First-principles data

tetragonal Sn₇Cu₅ in I4mm by r2SCAN+rVV10 → enthalpy of formation 0.12 eV per atom
2H-CuGaO2 in P63/mmc by DFT-r2SCAN → shear elastic modulus 67 GPa, modulus of elasticity 177 GPa
AgSn2As3 in Cc by DFT-r2SCAN → bulk modulus 56 GPa
rock-salt YSb in Fm-3m by DFT-r2SCAN → D_calc 5.84 g/cc, decomposition energy (negative if stable) -310 meV/atom, crystal binding energy relative to isolated atoms 4.73 eV per atom, Fermi-level density of states 0.11 per eV per atom [measured: density = 5.97 g/cm³ (cubic), cohesive energy = 911 kJ/mol (heats of formation)]
CuAuGa2O4 in P-6m2 by DFT-r2SCAN (remark: no self-trapped carrier was found) → self-trapping energy of the hole polaron 0.00 eV
orthorhombic Mg₂SiO₄ in Pbam by DFT-HSE06 → minimum vertical separation between the two lowest conduction bands near the CBM (HSE06, up to 5 eV) 1.88 eV
orthorhombic ordered In₀.₅Al₀.₅N in Pna2₁, Pd substituting for In (PdIn) by the study of a defect (r2SCAN, against HSE06's band edges) → ΔE_f of the defect at midgap under optimal growth conditions for its formation 5.37 eV, formation energy of the defect on its preferred site (Fermi level at midgap, most favourable chemical potentials) 5.37 eV
orthorhombic Bi₃InBa₂ (210) surface in Pnma by DFT-r2SCAN → specific surface energy 0.37 J/m²
wurtzite-derived Zn₂PN₃ by a calculation of effective masses (r2SCAN on HSE06's structure, without spin-orbit coupling) → conduction-band density of states effective mass 0.34 m0, valence-band DOS effective mass 1.64 m0, average hole effective mass 0.91 m0, minimum interband spacing to the next-higher band over near-edge electron states 1.90 eV, m*_e along the lightest axis 0.32 m0, m*_e along the heaviest axis 0.37 m0
cubic Sn₂Lu₂O₇ in Fd3̄m by DFT-HSE06 → calculated band gap 4.46 eV
orthorhombic LaGe₂ in Cmcm by DFT-r2SCAN → D_calc 6.30 g/cc, crystal binding energy relative to isolated atoms 4.54 eV per atom, Fermi-level density of states 0.497 per eV per atom [measured: LaGe2 (α-ThSi2 type, I41/amd): density = 7.059 g/cm³ (pycnometric)]
hexagonal AlTa₂ZrC₂ (101̄0) surface in P6₃/mmc, slab: large by RPBE → E_ads(F) from RPBE -1.62 eV
cubic In₈Ca₁₉N₇ in Fm3̄m by DFT-r2SCAN → shear elastic modulus 37 GPa, modulus of elasticity 89 GPa
hexagonal PtTi₃C₂ in P6₃/mmc by DFT-r2SCAN → D_calc 8.27 g/cc, decomposition energy (negative if stable) 36 meV/atom, crystal binding energy relative to isolated atoms 6.79 eV per atom, Fermi-level density of states 0.58 per eV per atom
MgHgSe2 in Pmn21, (010) surface by r2SCAN+rVV10 → semilocal EA 5.11 eV, ionization energy (IE) calculated with a semilocal XC functional 5.97 eV
monoclinic BiAg₂CsS₃ in P2₁/c by r2SCAN+rVV10 → calculated direct gap E_g^dir 1.39 eV
elpasolite GdNaCs₂Cl₆ (111) surface by DFT-r2SCAN → specific surface energy 0.24 J/m²
tetragonal TaTi₄N₄ (001) surface in I4/m by DFT-r2SCAN → r2SCAN energy change on adsorption of H₂ without dissociation -0.13 eV
orthorhombic SbAsSe₃ in Pnma by the study of doping limits (r2SCAN+rVV10, against HSE06's band edges) → n-type Fermi-level pinning position below the conduction band edge 0.20 eV, E_pin(p-type) − E_VBM 0.00 eV, doping limit (lesser of n-type and p-type) 0.00 eV
chalcopyrite ZnGeAs₂ (101) surface by r2SCAN+rVV10 → specific surface energy 0.89 J/m²
tetragonal Ta₂Si (101) surface in I4/mcm by DFT-r2SCAN (remark: on (101), nearest to Si and Ta) → E_ads(dissociated H₂, adjacent fragments, r2SCAN) -1.01 eV
orthorhombic RhAcSr in Pmmn, neutral Sr monovacancy (VSr), Sr-rich by DFT-r2SCAN → formation energy E_f 1.85 eV
tetragonal ScNiBa₂PO₃ in P4/nmm, neutral O monovacancy (VO) by DFT-PBEsol → total magnetic moment difference (cell with one vacancy minus perfect cell) 0.90 μB
koutekite (Cu₅As₂) by DFT-r2SCAN → enthalpy of formation 0.04 eV per atom